Calculated properties

* Cd₆Te₃SSe₂ (space group Cm): r2SCAN formation energy -0.7 eV/atom
* HfZr₃O₈ (space group P4̄2m): LDA (remark: doubtful: it includes the strain energy of another functional's geometry) formation energy -3.8 eV/atom
* Zn3CdSe4 (space group P-43m): LDA formation energy -0.6 eV/atom
* WIrO₄ (space group I4₁md): PW91 (remark: doubtful: it includes the strain energy of another functional's geometry) formation energy -1.4 eV/atom
* Ti4TaNbRu6 (space group Amm2): PET-OMAD-S (machine-learned potential) formation energy -0.6 eV/atom
* MnWSi₂ (space group Amm2): PBE (remark: doubtful: it includes the strain energy of another functional's geometry) formation energy 0.0 eV/atom
* BiSbSeTe2 (space group Cm): r2SCAN formation energy -0.2 eV/atom
* Sn3MoO8 (space group Immm): LDA formation energy -1.9 eV/atom
* LiSbSe2 (space group P21/m): r2SCAN formation energy -0.7 eV/atom
* Ta₃Nb₃W₂ (space group Pmmm): PBEsol formation energy 0.0 eV/atom
* TaSnS₄ (space group P2/m), 2D sheet, 1-layer-thick film: rev-vdW-DF2 formation energy -0.7 eV/atom
* CaNi₂As₂ (space group I4/mmm): PBE formation energy -0.6 eV/atom